Simulation summary

Calculations on W on Hf's site near the interface of amorphous HfO2 on amorphous SiO2 (0.3 Å into the amorphous HfO2 from interface 2, at a site bonded to 7 O) with TASK (remark: one site in one model; the glass itself may hold the carrier; includes a wider rearrangement of the stack; not converged with the cell's size; the same calculation in HSE06 missed its lab check) yield a transition level above valence band of amorphous HfO2 (-3/-4) of 4.96 eV. Calculations on extra O atom at an interstitial site near the amorphous HfO₂/amorphous Al₂O₃ interface (1.5 Å from interface 1 in a-Al₂O₃, bonded to 2 O for q = +2 and to 2 Al + 1 Hf for q = -2) with HSE06 (remark: one site in one model; a metastable level; the glass itself may hold the carrier; this method missed its lab check) yield a transition level above valence band of amorphous HfO2 (+2/+1) of 0.10 eV, a transition level below conduction band of amorphous HfO2 (+2/+1) of 5.46 eV, a transition level above valence band of amorphous Al2O3 (+2/+1) of 0.19 eV, a transition level below conduction band of amorphous Al2O3 (+2/+1) of 5.25 eV, a transition level above valence band of amorphous HfO2 (+1/0) of 0.06 eV and a transition level below conduction band of amorphous HfO2 (+1/0) of 5.49 eV.